{"formula": "BiSbTe3", "case": "freestanding sheet", "xc": "DFT-PBE", "remark": "doubtful", "IP [eV]": 5.01}
{"formula": "tetragonal ordered Hf0.5Zr0.25Ti0.25O2", "sg": "I-4", "case": "substitutional Cu impurity at the Ti site (Cu_Ti), site fraction 1/4", "xc": "DFT-PBE", "energy of substitution [eV]": 10.15}
{"formula": "CdHgS2", "sg": "R3m", "case": "(11-20) surface, 4.2 Å film", "xc": "hybrid DFT (HSE06)", "conduction band minimum below the vacuum level [eV]": 3.86}
{"formula": "hexagonal TiSeTe", "sg": "P-6m2", "case": "substitutional P impurity at the Te site (P_Te), site fraction 1/8", "xc": "rev-vdW-DF2", "lattice constant a [Å]": 3.598, "c lattice constant [Å]": 13.11, "doped-site bond distance d_avg, averaged over the 3 nearest neighbours [Å]": 2.424, "volumetric strain based on volume per atom [%]": 0.398}
{"formula": "scheelite HfGeO4", "case": "(0 0 1) surface plane, film 10.4 angstroms in thickness", "xc": "DFT (LDA)", "IP [eV]": 7.77}
{"formula": "rhombohedral Zr2V3Fe", "sg": "R-3m", "case": "substitutional Mo impurity at the Zr site (Mo_Zr), site fraction 1/8", "xc": "DFT-PBEsol", "lattice constant a [Å]": 5.113, "c lattice constant [Å]": 11.98, "doped-site bond distance d_avg, averaged over the 16 nearest neighbours [Å]": 2.956, "volumetric strain based on volume per atom [%]": -1.621}
{"formula": "tetragonal Sc3InN", "sg": "P4/mmm", "case": "with -0.5% equibiaxial strain applied parallel to (001)", "xc": "DFT-PBE", "lattice constant a [Å]": 4.448, "c lattice constant [Å]": 4.487}
{"formula": "trigonal CdZn2S3", "sg": "P3m1", "case": "substitutional As impurity at the S site (As_S) (next to 1 Cd and 3 Zn), 8.33% As doping", "xc": "hybrid DFT (HSE06)", "remark": "doubtful", "total magnetic moment per cell [μB]": 0.000, "maximum atom-resolved spin moment [μB]": 0.000}
{"formula": "rhombohedral Sb2S3", "sg": "R-3m", "case": "freestanding sheet, thickness of 2 layers", "xc": "DFT (LDA)", "hole effective mass mh* harmonically averaged over directions [m_e]": 0.904}
{"formula": "rhombohedral ordered In0.2Al0.8P0.6As0.4", "sg": "R3m", "case": "neutral As-on-P antisite defect (As_P) (next to 4 Al), 40 atoms per supercell, pure elements as reference", "xc": "PET-OMat-S (machine-learned potential)", "E_f [eV]": 0.24}
{"formula": "cubic Ni4TiSiO8", "sg": "F-43m", "xc": "DFT-PBEsol", "maximum atom-resolved spin moment [μB]": 1.514}
{"formula": "orthorhombic VTa2NbC4", "sg": "Pmm2", "case": "neutral vanadium-site vacancy (v_V), 32-site supercell", "xc": "rev-vdW-DF2", "electronic DOS in a window of about ±0.4 eV centered on the Fermi energy [states/eV per atom]": 0.363}
{"formula": "AuAsO4", "sg": "C2/c", "case": "neutral Au vacancy, 36-atom cell, from the pure elements", "xc": "vdW-DF", "remark": "doubtful: it includes the strain energy of another functional's geometry", "E_f [eV]": 4.24}
{"formula": "TaSiC2", "sg": "P3m1", "xc": "DFT-PBEsol", "electronic DOS in a window of about ±0.4 eV centered on the Fermi energy [states/eV per atom]": 0.336}
{"formula": "orthorhombic ordered Ga0.2Al0.8As", "sg": "Imm2", "xc": "DFT-PBE", "lattice constant a [Å]": 4.062, "unit cell dimension b [Å]": 20.30, "c lattice constant [Å]": 5.739}
{"formula": "tetragonal ordered Al0.25In0.25Ga0.5P", "sg": "I-42m", "xc": "HSE06@PBE", "theoretical widest band gap in the vicinity of the Fermi level [eV]": 2.291, "theoretical HOMO-LUMO gap [eV]": 2.291}
{"formula": "trigonal HfNbCN", "sg": "P3m1", "case": "substitutional S impurity at the N site (S_N), site fraction 1/9", "xc": "DFT (LDA)", "electronic DOS in a window of about ±0.4 eV centered on the Fermi energy [states/eV per atom]": 0.230}
{"formula": "rutile GeO2", "case": "(1 0 0) surface plane, film 6.6 angstroms in thickness", "xc": "rigid-ion Morse (force field)", "specific surface energy [J m-2]": 2.10}
{"formula": "tetragonal ordered InSb0.5As0.5", "sg": "P-4m2", "xc": "RPBE", "cell volume per atom [A^3/atom]": 34.7}
{"formula": "tetragonal In2AlNSb2", "sg": "I-4m2", "case": "(1 0 0) surface plane, film 6.2 angstroms in thickness", "xc": "PET-OMAD-S (machine-learned potential)", "specific surface energy [J m-2]": 0.54}
{"formula": "orthorhombic W5Mo2", "sg": "Fmmm", "case": "(1 0 0) surface plane, film 6.4 angstroms in thickness", "xc": "PET-OMAD-S (machine-learned potential)", "specific surface energy [J m-2]": 4.01}
{"formula": "monoclinic Zr2TiPtSi4", "sg": "Pm", "case": "neutral Ti-site vacancy (V_Ti), 32 atoms per supercell, pure elements as reference", "xc": "DFT-PBE", "E_f [eV]": 1.98}
{"formula": "HgTiN2", "sg": "P3m1", "case": "(11-20) surface, 5.1 Å film", "xc": "DFT (LDA)", "IP [eV]": 4.97}
{"formula": "trigonal ordered Ba0.5Sr0.5Ga1.5Al0.5", "sg": "P3m1", "case": "(11-20) surface plane, film 8.8 angstroms in thickness", "xc": "DFT (LDA)", "electron work function [eV]": 2.92}
{"formula": "CdB2ZrO6", "sg": "R-3", "case": "Zn substituting for B, 1 in 8", "xc": "DFT-PBE", "total magnetic moment per cell [μB]": 1, "maximum atom-resolved spin moment [μB]": 0.117}
{"formula": "triclinic ordered Ga0.2Al0.8As0.4P0.6", "sg": "P1", "xc": "GW (G₀W₀@PBEsol)", "theoretical bandgap [eV]": 2.06}
{"formula": "In3NPAs", "sg": "P3m1", "case": "(11-20) surface, 8.0 Å film", "xc": "DFT-PBEsol", "IP [eV]": 5.11}
{"formula": "tetragonal WGeSi", "sg": "I4mm", "case": "substitutional vanadium impurity at the W site, site fraction 1/9", "xc": "DFT-PBE", "lattice constant a [Å]": 3.280, "c lattice constant [Å]": 8.079, "doped-site bond distance d_avg, averaged over the 10 nearest neighbours [Å]": 2.658, "volumetric strain based on volume per atom [%]": -0.490}
{"formula": "InGa3S4", "case": "sheet", "xc": "MS2", "remark": "doubtful", "conduction band minimum below the vacuum level [eV]": 4.00}
{"formula": "orthorhombic Li3TaO4", "sg": "Pmn2_1", "case": "neutral Li-on-Ta antisite defect (Li_Ta), 32-site supercell", "xc": "DFT-PBEsol", "average outward displacement of the defect's nearest neighbors [Å]": -0.214, "maximum change in position of a host atom [Å]": 0.717}
{"formula": "tetragonal Ni2TlS2", "sg": "I4/mmm", "case": "(1 0 1) surface plane, film 10.7 angstroms in thickness", "xc": "DFT (LDA)", "specific surface energy [J m-2]": 0.67}
{"formula": "β-Sn3N4", "sg": "P63/m", "measured": "Sn3N4 (γ, spinel, Fd-3m): density 7.42 g/cm³", "xc": "DFT-PBE", "lattice constant a [Å]": 8.939, "c lattice constant [Å]": 3.472, "ρ_calc [g/cm³]": 5.698, "avg. NN distance rNN [Å]": 2.052, "shortest interatomic distance d_min [Å]": 2.048}